Calculated properties

compound	symmetry	case	functional	remark	result	measured
Ca$_{4}$MgTe$_{5}$	R$\bar{3}$m, no. 166	-	LDA	doubtful: it includes the strain energy of another functional's geometry	E$_{form}$ -1.51 eV per atom	-
silica (SiO$_{2}$)	P1, no. 1	Se$_{\mathrm{O}}$ (site 8 of 8), substitution level 1/40	r²SCAN	doubtful: the cell isn't fully relaxed	substitutional energy 4.37 eV	-
antifluorite magnesium germanide	-	-	LDA	-	cell volume per atom 20.9 A^3/atom	-
HfTa$_{5}$C$_{5}$	C2/m, no. 12	neutral N$_{\mathrm{i}}$, supercell of 33 atoms	r²SCAN+SOC	-	N(E) within ~0.4 eV of E$_{F}$ 0.292 states/eV per atom	-
Ta$_{3}$AlB$_{8}$	P6/mmm, no. 191	-	rSCAN	doubtful: the average over energy may be far from the value at the Fermi level itself, and can even change the other way	N(E) within ~0.4 eV of E$_{F}$ 0.227 states/eV per atom	-
TaVCrC$_{2}$	R3m, no. 160	-	PBEsol+DMFT	-	largest long-lived d-shell local moment in the paramagnetic state 0.365 μB; largest equal-time local magnetic moment of any d shell 1.935 μB; quasiparticle mass enhancement 1.233	-
Co$_{5}$Pt$_{2}$Pd	I4/mmm, no. 139	Ga$_{\mathrm{Co}}$ (next to 8 Co and 4 Pt), substitution level 1/20	r²SCAN	-	unit-cell parameter a 5.252 Å; unit-cell edge length c 7.439 Å; mean dopant-site bond length (CN = 12) 2.690 Å; relative change in volume per atom -0.191 %	-
Ba3Sr2Pt	-	(100) film, about 9 Å thick (on the ordered crystal's own axes), with Rb for the outermost Ba	PBEsol	-	N(E) within ~0.2 eV of E$_{F}$ 0.938 states/eV per atom	-
In2PSb	Amm2	(110) surface, 9.1 Å film	N12	doubtful: it includes the strain energy of another functional's geometry	surface energy per unit area 0.15 J/m²	-
cubic double perovskite Cs$_{2}$KInCl$_{6}$	-	(110) facet, 11.5-Å-thick slab	PBEsol+D3(BJ)	-	ionisation energy 6.45 eV	-
NaLiBe2P2	P-3m1	(11-20) surface, 3.6 Å film	HSEsol	-	calculated direct gap E$_{g}$,dir 2.711 eV	-
Ta$_{3}$Nb$_{2}$Au	P4/mmm, no. 123	neutral Nb$_{\mathrm{Au}}$, supercell of 24 atoms	HSE06	-	N(E) within ~0.4 eV of E$_{F}$ 0.730 states/eV per atom	-
HfZrBi	Pnma, no. 62	(001) facet, 14.2-Å-thick slab	HISS+SOC	-	work function Φ 3.44 eV	-
MgTaNi2	P4/mmm	(110) surface, 6.5 Å film	PBEsol	-	calculated band gap E$_{g}$ 0.00 eV	-
Co3PdNi6	P21/m	(010) surface, 7.0 Å film	HISS	-	calculated band gap E$_{g}$ 0.00 eV	-
wurtzite aluminum nitride	P6$_{3}$mc, no. 186	-	HSE06	-	unit-cell parameter a 3.105 Å; unit-cell edge length c 4.968 Å	a = 3.112, c = 4.982 Å (wurtzite)